Calculated properties

## Σ = 5 (210) symmetric tilt boundary about [001] in fcc copper decorated with substitutional molybdenum, GB doped with 1 Mo per 0.14 nm², tension along z (GB normal) at 0 K, εxx = εyy = 0, 30-site bicrystal, min. width 3.6 Å, inter-GB distance 12 Å, εzz referred to the undoped bicrystal length, σzz > 0 for tension
RPBE results
remark: not fully relaxed
σnn(ε = 30%): 11.2 GPa